Relaxed structures from a DFT study of AlI2 adsorbed on Al-terminated NiAl(100)

They can include metastable forms and reference structures, such as a clean host or a free molecule. Learned potentials proposed many of the starting structures, and made any amorphous part.

A slab (Al49I2Ni36), relaxed in rev-vdW-DF2 with the first 48 atoms held:
87
Lattice="10.3862 0 0 -3.9947 9.5872 0 0 0 25" pbc="T T F"
Al 1.997 0.4 6
Al 5.992 1.198 6
Al -0.399 1.997 6
Al 3.595 2.796 6
Al 7.59 3.595 6
Al 1.198 4.394 6
Al 5.193 5.193 6
Al -1.198 5.992 6
Al 2.796 6.791 6
Al 6.791 7.59 6
Al 0.399 8.389 6
Al 4.394 9.188 6
Ni 0 0 7.44
Ni 3.995 0.799 7.44
Ni 7.989 1.598 7.44
Ni 1.598 2.397 7.44
Ni 5.593 3.196 7.44
Ni -0.799 3.995 7.44
Ni 3.196 4.794 7.44
Ni 7.19 5.593 7.44
Ni 0.799 6.392 7.44
Ni 4.794 7.19 7.44
Ni -1.598 7.989 7.44
Ni 2.397 8.788 7.44
Al 1.997 0.4 8.881
Al 5.992 1.198 8.881
Al -0.399 1.997 8.881
Al 3.595 2.796 8.881
Al 7.59 3.595 8.881
Al 1.198 4.394 8.881
Al 5.193 5.193 8.881
Al -1.198 5.992 8.881
Al 2.796 6.791 8.881
Al 6.791 7.59 8.881
Al 0.399 8.389 8.881
Al 4.394 9.188 8.881
Ni 0 0 10.321
Ni 3.995 0.799 10.321
Ni 7.989 1.598 10.321
Ni 1.598 2.397 10.321
Ni 5.593 3.196 10.321
Ni -0.799 3.995 10.321
Ni 3.196 4.794 10.321
Ni 7.19 5.593 10.321
Ni 0.799 6.392 10.321
Ni 4.794 7.19 10.321
Ni -1.598 7.989 10.321
Ni 2.397 8.788 10.321
Al 2 0.4 11.749
Al 5.995 1.177 11.783
Al -0.402 2.005 11.765
Al 3.59 2.795 11.772
Al 7.602 3.588 11.768
Al 1.188 4.395 11.762
Al 5.208 5.203 11.773
Al -1.183 5.988 11.772
Al 2.793 6.812 11.769
Al 6.777 7.582 11.757
Al 0.403 8.398 11.783
Al 4.379 9.18 11.775
Ni 8.011 1.584 13.246
Ni 1.607 2.381 13.212
Ni 5.571 3.193 13.162
Ni 3.22 4.817 13.188
Ni 7.229 5.591 13.226
Ni -1.635 8.004 13.19
Ni 6.39 9.579 13.188
Ni 3.969 0.825 13.268
Ni -0.807 3.986 13.306
Ni 0.826 6.396 13.271
Ni 4.774 7.175 13.287
Ni 2.382 8.779 13.351
Al 1.968 0.39 14.602
Al 5.977 1.243 14.628
Al -0.376 1.974 14.614
Al 7.549 3.577 14.609
Al 1.237 4.363 14.566
Al -1.19 6.022 14.617
Al 6.789 7.594 14.596
Al 0.339 8.4 14.618
Al 4.422 9.194 14.615
Al 3.571 2.808 14.721
Al 5.273 5.189 14.669
Al 2.804 6.763 14.664
Al 4.322 4.159 16.827
I 2.578 6.346 17.338
I 5.216 3.381 19.052

A slab (Al49I2Ni36), relaxed in rev-vdW-DF2 with the first 48 atoms held:
87
Lattice="10.3862 0 0 -3.9947 9.5872 0 0 0 25" pbc="T T F"
Al 1.997 0.4 6
Al 5.992 1.198 6
Al -0.399 1.997 6
Al 3.595 2.796 6
Al 7.59 3.595 6
Al 1.198 4.394 6
Al 5.193 5.193 6
Al -1.198 5.992 6
Al 2.796 6.791 6
Al 6.791 7.59 6
Al 0.399 8.389 6
Al 4.394 9.188 6
Ni 0 0 7.44
Ni 3.995 0.799 7.44
Ni 7.989 1.598 7.44
Ni 1.598 2.397 7.44
Ni 5.593 3.196 7.44
Ni -0.799 3.995 7.44
Ni 3.196 4.794 7.44
Ni 7.19 5.593 7.44
Ni 0.799 6.392 7.44
Ni 4.794 7.19 7.44
Ni -1.598 7.989 7.44
Ni 2.397 8.788 7.44
Al 1.997 0.4 8.881
Al 5.992 1.198 8.881
Al -0.399 1.997 8.881
Al 3.595 2.796 8.881
Al 7.59 3.595 8.881
Al 1.198 4.394 8.881
Al 5.193 5.193 8.881
Al -1.198 5.992 8.881
Al 2.796 6.791 8.881
Al 6.791 7.59 8.881
Al 0.399 8.389 8.881
Al 4.394 9.188 8.881
Ni 0 0 10.321
Ni 3.995 0.799 10.321
Ni 7.989 1.598 10.321
Ni 1.598 2.397 10.321
Ni 5.593 3.196 10.321
Ni -0.799 3.995 10.321
Ni 3.196 4.794 10.321
Ni 7.19 5.593 10.321
Ni 0.799 6.392 10.321
Ni 4.794 7.19 10.321
Ni -1.598 7.989 10.321
Ni 2.397 8.788 10.321
Al 5.994 1.196 11.745
Al 7.61 3.597 11.745
Al 5.188 5.208 11.746
Al 6.771 7.596 11.748
Al 0.409 8.377 11.731
Al 1.984 0.42 11.76
Al -0.409 2.014 11.785
Al 3.585 2.786 11.758
Al 1.203 4.377 11.792
Al -1.183 5.977 11.772
Al 2.807 6.775 11.769
Al 4.388 9.198 11.784
Ni -1.616 8.007 13.13
Ni 3.986 0.742 13.189
Ni 5.613 3.239 13.17
Ni 7.201 5.599 13.185
Ni 0.814 6.392 13.216
Ni 2.37 8.768 13.244
Ni -3.977 9.584 13.216
Ni 7.944 1.651 13.27
Ni 1.585 2.375 13.295
Ni 3.256 4.739 13.286
Ni 4.772 7.19 13.295
Ni -0.802 4.019 13.361
Al 5.945 1.213 14.549
Al -0.421 1.964 14.624
Al 3.635 2.723 14.571
Al 7.562 3.628 14.619
Al 1.232 4.409 14.626
Al 5.229 5.188 14.61
Al 2.786 6.763 14.609
Al 6.755 7.591 14.595
Al 0.393 8.372 14.595
Al 4.375 9.222 14.611
Al 1.991 0.393 14.695
Al -1.203 6.032 14.666
Al -1.718 7.974 16.374
I 6.324 4.305 17.037
I 0.828 8.46 17.385

A slab (Al49I2Ni36), relaxed in rev-vdW-DF2 with the first 48 atoms held:
87
Lattice="10.3862 0 0 -3.9947 9.5872 0 0 0 25" pbc="T T F"
Al 1.997 0.4 6
Al 5.992 1.198 6
Al -0.399 1.997 6
Al 3.595 2.796 6
Al 7.59 3.595 6
Al 1.198 4.394 6
Al 5.193 5.193 6
Al -1.198 5.992 6
Al 2.796 6.791 6
Al 6.791 7.59 6
Al 0.399 8.389 6
Al 4.394 9.188 6
Ni 0 0 7.44
Ni 3.995 0.799 7.44
Ni 7.989 1.598 7.44
Ni 1.598 2.397 7.44
Ni 5.593 3.196 7.44
Ni -0.799 3.995 7.44
Ni 3.196 4.794 7.44
Ni 7.19 5.593 7.44
Ni 0.799 6.392 7.44
Ni 4.794 7.19 7.44
Ni -1.598 7.989 7.44
Ni 2.397 8.788 7.44
Al 1.997 0.4 8.881
Al 5.992 1.198 8.881
Al -0.399 1.997 8.881
Al 3.595 2.796 8.881
Al 7.59 3.595 8.881
Al 1.198 4.394 8.881
Al 5.193 5.193 8.881
Al -1.198 5.992 8.881
Al 2.796 6.791 8.881
Al 6.791 7.59 8.881
Al 0.399 8.389 8.881
Al 4.394 9.188 8.881
Ni 0 0 10.321
Ni 3.995 0.799 10.321
Ni 7.989 1.598 10.321
Ni 1.598 2.397 10.321
Ni 5.593 3.196 10.321
Ni -0.799 3.995 10.321
Ni 3.196 4.794 10.321
Ni 7.19 5.593 10.321
Ni 0.799 6.392 10.321
Ni 4.794 7.19 10.321
Ni -1.598 7.989 10.321
Ni 2.397 8.788 10.321
Al 4.392 9.185 11.738
Al 1.993 0.387 11.774
Al 5.986 1.206 11.768
Al -0.397 2.002 11.78
Al 3.601 2.799 11.763
Al 7.58 3.586 11.774
Al 1.207 4.407 11.78
Al 5.221 5.181 11.766
Al -1.198 5.998 11.764
Al 2.785 6.775 11.752
Al 6.8 7.587 11.767
Al 0.378 8.41 11.767
Ni 7.994 1.555 13.228
Ni 1.606 2.403 13.233
Ni -0.796 4.003 13.233
Ni 3.275 4.784 13.249
Ni 4.777 7.188 13.162
Ni 2.401 8.773 13.163
Ni 6.349 9.574 13.225
Ni 3.978 0.847 13.272
Ni 5.569 3.17 13.32
Ni 7.24 5.595 13.272
Ni 0.758 6.461 13.251
Ni -1.613 7.957 13.321
Al 1.948 0.398 14.585
Al 6.017 1.15 14.614
Al 7.607 3.55 14.585
Al 1.266 4.497 14.57
Al 5.233 5.232 14.607
Al 2.804 6.803 14.579
Al 6.736 7.595 14.613
Al 0.419 8.442 14.608
Al 4.362 9.139 14.601
Al -0.43 1.949 14.69
Al 3.565 2.807 14.68
Al -1.178 5.968 14.681
Al 0.517 3.334 16.681
I -1.379 5.653 17.349
I 3.364 2.507 17.354

A slab (Al49I2Ni36), relaxed in rev-vdW-DF2 with the first 48 atoms held:
87
Lattice="10.3862 0 0 -3.9947 9.5872 0 0 0 25" pbc="T T F"
Al 1.997 0.4 6
Al 5.992 1.198 6
Al -0.399 1.997 6
Al 3.595 2.796 6
Al 7.59 3.595 6
Al 1.198 4.394 6
Al 5.193 5.193 6
Al -1.198 5.992 6
Al 2.796 6.791 6
Al 6.791 7.59 6
Al 0.399 8.389 6
Al 4.394 9.188 6
Ni 0 0 7.44
Ni 3.995 0.799 7.44
Ni 7.989 1.598 7.44
Ni 1.598 2.397 7.44
Ni 5.593 3.196 7.44
Ni -0.799 3.995 7.44
Ni 3.196 4.794 7.44
Ni 7.19 5.593 7.44
Ni 0.799 6.392 7.44
Ni 4.794 7.19 7.44
Ni -1.598 7.989 7.44
Ni 2.397 8.788 7.44
Al 1.997 0.4 8.881
Al 5.992 1.198 8.881
Al -0.399 1.997 8.881
Al 3.595 2.796 8.881
Al 7.59 3.595 8.881
Al 1.198 4.394 8.881
Al 5.193 5.193 8.881
Al -1.198 5.992 8.881
Al 2.796 6.791 8.881
Al 6.791 7.59 8.881
Al 0.399 8.389 8.881
Al 4.394 9.188 8.881
Ni 0 0 10.321
Ni 3.995 0.799 10.321
Ni 7.989 1.598 10.321
Ni 1.598 2.397 10.321
Ni 5.593 3.196 10.321
Ni -0.799 3.995 10.321
Ni 3.196 4.794 10.321
Ni 7.19 5.593 10.321
Ni 0.799 6.392 10.321
Ni 4.794 7.19 10.321
Ni -1.598 7.989 10.321
Ni 2.397 8.788 10.321
Al 1.972 0.403 11.764
Al 6.037 1.196 11.765
Al -0.425 1.986 11.776
Al 3.582 2.818 11.764
Al 7.589 3.583 11.759
Al 1.199 4.423 11.776
Al 5.163 5.187 11.76
Al -1.188 5.998 11.758
Al 2.798 6.767 11.794
Al 6.785 7.62 11.76
Al 0.419 8.348 11.765
Al 4.417 9.195 11.794
Ni 4.021 0.782 13.003
Ni 1.563 2.42 13.189
Ni 5.582 3.178 13.185
Ni -0.808 4.001 13.208
Ni 7.157 5.615 13.151
Ni 4.83 7.166 13.225
Ni -1.585 8.006 13.184
Ni 2.406 8.782 13.208
Ni 0.048 0.051 13.375
Ni 7.961 1.591 13.382
Ni 3.168 4.73 13.375
Ni 0.794 6.42 13.382
Al -0.403 2.039 14.648
Al 7.548 3.651 14.577
Al 1.159 4.381 14.648
Al 5.21 5.161 14.598
Al -1.266 6.009 14.577
Al 2.838 6.811 14.623
Al 6.827 7.587 14.597
Al 4.392 9.141 14.623
Al 2.099 0.418 14.661
Al 5.925 1.184 14.697
Al 3.617 2.696 14.661
Al 0.387 8.456 14.697
Al 3.995 0.799 16.497
I 0.369 3.217 17.038
I 3.961 0.827 19.02

A slab (Al49I2Ni36), relaxed in rev-vdW-DF2 with the first 48 atoms held:
87
Lattice="10.3862 0 0 -3.9947 9.5872 0 0 0 25" pbc="T T F"
Al 1.997 0.4 6
Al 5.992 1.198 6
Al -0.399 1.997 6
Al 3.595 2.796 6
Al 7.59 3.595 6
Al 1.198 4.394 6
Al 5.193 5.193 6
Al -1.198 5.992 6
Al 2.796 6.791 6
Al 6.791 7.59 6
Al 0.399 8.389 6
Al 4.394 9.188 6
Ni 0 0 7.44
Ni 3.995 0.799 7.44
Ni 7.989 1.598 7.44
Ni 1.598 2.397 7.44
Ni 5.593 3.196 7.44
Ni -0.799 3.995 7.44
Ni 3.196 4.794 7.44
Ni 7.19 5.593 7.44
Ni 0.799 6.392 7.44
Ni 4.794 7.19 7.44
Ni -1.598 7.989 7.44
Ni 2.397 8.788 7.44
Al 1.997 0.4 8.881
Al 5.992 1.198 8.881
Al -0.399 1.997 8.881
Al 3.595 2.796 8.881
Al 7.59 3.595 8.881
Al 1.198 4.394 8.881
Al 5.193 5.193 8.881
Al -1.198 5.992 8.881
Al 2.796 6.791 8.881
Al 6.791 7.59 8.881
Al 0.399 8.389 8.881
Al 4.394 9.188 8.881
Ni 0 0 10.321
Ni 3.995 0.799 10.321
Ni 7.989 1.598 10.321
Ni 1.598 2.397 10.321
Ni 5.593 3.196 10.321
Ni -0.799 3.995 10.321
Ni 3.196 4.794 10.321
Ni 7.19 5.593 10.321
Ni 0.799 6.392 10.321
Ni 4.794 7.19 10.321
Ni -1.598 7.989 10.321
Ni 2.397 8.788 10.321
Al -0.375 1.994 11.739
Al 2.004 0.382 11.778
Al 5.983 1.206 11.753
Al 3.589 2.801 11.776
Al 7.577 3.619 11.781
Al 1.189 4.39 11.756
Al 5.188 5.217 11.784
Al -1.215 5.978 11.775
Al 2.804 6.8 11.759
Al 6.792 7.573 11.799
Al 0.401 8.395 11.764
Al 4.41 9.168 11.772
Ni 8.023 1.606 13.091
Ni 5.595 3.201 13.226
Ni 3.154 4.833 13.21
Ni 0.792 6.392 13.201
Ni 2.424 8.815 13.192
Ni 10.37 0.006 13.267
Ni 4.008 0.807 13.274
Ni 1.584 2.38 13.255
Ni -0.818 3.951 13.255
Ni 7.164 5.556 13.35
Ni 4.777 7.235 13.341
Ni -1.55 7.939 13.26
Al 2.014 0.368 14.598
Al 6.014 1.206 14.595
Al -0.402 1.986 14.613
Al 3.579 2.825 14.611
Al 1.187 4.405 14.582
Al 5.133 5.178 14.622
Al -1.181 5.942 14.619
Al 2.756 6.816 14.614
Al 6.811 7.612 14.626
Al 0.446 8.383 14.607
Al 7.559 3.525 14.745
Al 4.341 9.248 14.743
Al 7.68 1.539 16.662
I -0.064 2.068 17.315
I 6.465 1.311 18.88
